formula & space group & system & functional & result \\
\hline
Cs2ZnCl4 & Pnma & (010) surface, ending in half a plane of Cl over Cs2ZnCl2 and 2 Cl & r2SCAN+rVV10 & energy of filled surface states above the top of the valence band 0.28 eV; half the trace of the surface stress tensor (tensile positive) 0.0 N/m \\
orthorhombic Cs1 H1 O8 P2 Zn2(010) surface & Cmce, orthorhombic & outermost layer a half layer of CsH, subsurface O & r²SCAN & energy of filled surface states above the top of the valence band 0.27 eV; half the trace of the surface stress tensor (tensile positive) 0.4 N/m \\
tetragonal ordered Hf$_{0.5}$Zr$_{0.5}$O$_{2}$(114) slab & I4$_{1}$/a & terminated by 4 O, with HfZr beneath & r²SCAN & energy of filled surface states above the top of the valence band 1.05 eV; half the trace of the surface stress tensor (tensile positive) 4.2 N/m \\
orthorhombic YCuO$_{3}$(110) slab & Pnma & terminated by a half-occupied layer of O, with a half-occupied layer of O and Y beneath & r²SCAN & energy of filled surface states above the top of the valence band 0.29 eV; half the trace of the surface stress tensor (tensile positive) 0.1 N/m \\
Nb12WO33 & C2 & (001) surface, ending in half a plane of O over O and Nb & r²SCAN & energy of filled surface states above the top of the valence band 2.16 eV; half the trace of the surface stress tensor (tensile positive) 1.7 N/m \\
trigonal SrSnTeO$_{6}$(2$\bar{1}$$\bar{1}$2) slab & P312 & O-terminated, with O and SrSnTeO$_{2}$ beneath & r²SCAN & energy of filled surface states above the top of the valence band 0.80 eV; energy separation of unfilled surface states below the conduction-band bottom 0.15 eV; half the trace of the surface stress tensor (tensile positive) 0.8 N/m \\
post-perovskite calcium tin oxide(130) slab & - & CaO-terminated, with 2 O beneath & r²SCAN & energy of filled surface states above the top of the valence band 0.40 eV; energy separation of unfilled surface states below the conduction-band bottom 0.47 eV; half the trace of the surface stress tensor (tensile positive) 2.9 N/m \\
orthorhombic Y2W3O12 & Pbcn & (010) surface, ending in 2 O over 2 O, W and 2 W & r²SCAN & energy of filled surface states above the top of the valence band 2.45 eV; half the trace of the surface stress tensor (tensile positive) 0.1 N/m \\
orthorhombic SrMg$_{2}$O$_{3}$(010) slab & Immm & SrMg$_{2}$O$_{3}$-terminated, with SrMg$_{2}$O$_{3}$ beneath & r²SCAN & energy of filled surface states above the top of the valence band 0.46 eV; energy separation of unfilled surface states below the conduction-band bottom 0.42 eV; half the trace of the surface stress tensor (tensile positive) 2.4 N/m \\
Rh2O3(III)-type indium(III) oxide(001) slab & - & O-terminated, with In and O beneath & r²SCAN & energy of filled surface states above the top of the valence band 0.34 eV; half the trace of the surface stress tensor (tensile positive) 0.0 N/m \\
tetragonal Ba$_{2}$CuSi$_{2}$O$_{7}$(201) slab & P$\bar{4}$2$_{1}$m & terminated by O (out of SiO), with a half-occupied layer of O, a half-occupied layer of O, SiO, Si (out of SiO) and 2 Ba beneath & r²SCAN & energy of filled surface states above the top of the valence band 0.65 eV; energy separation of unfilled surface states below the conduction-band bottom 0.41 eV; half the trace of the surface stress tensor (tensile positive) 0.9 N/m \\
Mg3SbN & Pm-3m & (100) surface, ending in half a plane of MgSb over Mg2N & r²SCAN & energy of filled surface states above the top of the valence band 0.24 eV; energy separation of unfilled surface states below the conduction-band bottom 0.17 eV; half the trace of the surface stress tensor (tensile positive) 0.3 N/m \\